Calculations on trigonal ordered ZnS0.5Se0.5 (space group P3m1, No. 156) (uniaxially strained by -0.75% along [11-20]) with PET-OMat-S (machine-learned potential) yield a lowest zone-center optical phonon frequency (negative if imaginary) of 61.93 cm⁻¹.
Calculations on Mn2Au (space group I4/mmm) with DFT-PBEsol (remark: not the ground state) yield a lowest zone-center optical phonon frequency (negative if imaginary) of 117.8 cm⁻¹.
With DFT-PBEsol, we obtain for PNbS4 (space group I-4) (-2% biaxial strain in the (001) plane) a lowest zone-center optical phonon frequency (negative if imaginary) of 100.3 cm⁻¹.
With MACE-MPA-0 (machine-learned potential), we obtain for Fe3Ni2 (space group Fmmm) a lowest zone-center optical phonon frequency (negative if imaginary) of 94.99 cm⁻¹.
Calculations on In2GaSb3 (space group I-4m2) with PET-MAD-S 1.6 (machine-learned potential) yield a lowest zone-center optical phonon frequency (negative if imaginary) of 45.98 cm⁻¹.
With PET-MAD-S 1.6 (machine-learned potential), we obtain for rhombohedral ZnSnN2 (space group R3m, No. 160) a lowest zone-center optical phonon frequency (negative if imaginary) of 97.10 cm⁻¹.
With PBE+D3(BJ), we obtain for hexagonal MoNbS4 (space group P-6m2, No. 187) (+2.4% equibiaxial strain in (0001), other strain components zero) a lowest zone-center optical phonon frequency (negative if imaginary) of 26.14 cm⁻¹.
With DFT-r2SCAN, we obtain for monoclinic ZrSi5Ge6 (space group C2, No. 5) a lowest zone-center optical phonon frequency (negative if imaginary) of 62.15 cm⁻¹.